First-principles data

With PBEsol, we obtain for caesium nitrate (CsNO3) (Pmmn) (remark: without LO-TO splitting) a top optical phonon of 1389 cm⁻¹. With PBEsol, we obtain for ordered InP0.8As0.2 (I-4m2) (remark: without LO-TO splitting) a top optical phonon of 324 cm⁻¹. With PBEsol, we obtain for HfCo3 (Pm-3m) (remark: without LO-TO splitting) a top optical phonon of 246 cm⁻¹. With MACE-MPA-0 (machine-learned potential), we obtain for HfNi5 (Cmmm) (remark: without LO-TO splitting) a top optical phonon of 224 cm⁻¹.